Calculated properties

compound; symmetry; case; theory; total spin magnetic moment of the cell [Bohr magnetons]
γ-Y2Si2O7; No. 14; Zr_Y defect, 25% Zr; PBEsol; 0.998